Simulation summary

1. Sr₃MoO₆ in P2₁/c: DFT (r2SCAN) second-order elastic constant C46 9.9 GPa
2. ScNi₂RuC in P4/mmm: DFT (r2SCAN) second-order elastic constant C11 312 GPa, second-order elastic constant C12 172 GPa, second-order elastic constant C13 131 GPa, second-order elastic constant C33 470 GPa, second-order elastic constant C44 73.8 GPa, second-order elastic constant C66 40.2 GPa
3. Cs4HgSb2 in R-3m: r2SCAN+rVV10 second-order elastic constant C11 18.3 GPa, second-order elastic constant C12 8.7 GPa, second-order elastic constant C13 6.5 GPa, second-order elastic constant C33 28.3 GPa, second-order elastic constant C44 2.7 GPa, second-order elastic constant C14 0.1 GPa
4. Ca₂MnNbO₆ in P2₁/c: r2SCAN+U second-order elastic constant C11 266 GPa, second-order elastic constant C12 125 GPa, second-order elastic constant C13 91.1 GPa, second-order elastic constant C22 274 GPa, second-order elastic constant C23 93.8 GPa, second-order elastic constant C33 357 GPa
5. ScTi₅N₄ in C2/m: DFT (r2SCAN) second-order elastic constant C44 132 GPa, second-order elastic constant C55 100 GPa, second-order elastic constant C66 146 GPa, second-order elastic constant C15 -14.2 GPa, second-order elastic constant C25 -1.2 GPa, second-order elastic constant C35 10.5 GPa
6. CH₈N₃O₃P in P2₁: r2SCAN+rVV10 second-order elastic constant C11 14.8 GPa, second-order elastic constant C12 13.1 GPa, second-order elastic constant C13 12.8 GPa, second-order elastic constant C22 30.6 GPa, second-order elastic constant C23 23.5 GPa, second-order elastic constant C33 58.3 GPa
7. Sr2Mg3Zn2 in C2/m: DFT (r2SCAN) second-order elastic constant C44 28.9 GPa, second-order elastic constant C55 10.2 GPa, second-order elastic constant C66 24.1 GPa, second-order elastic constant C15 -0.1 GPa, second-order elastic constant C25 1.7 GPa, second-order elastic constant C35 -1.7 GPa
8. Hf₂Ti₄Al₃C₃ in C2/c: DFT (r2SCAN) second-order elastic constant C44 93.2 GPa, second-order elastic constant C55 93.7 GPa, second-order elastic constant C66 128 GPa, second-order elastic constant C15 0.5 GPa, second-order elastic constant C25 -0.3 GPa, second-order elastic constant C35 -0.1 GPa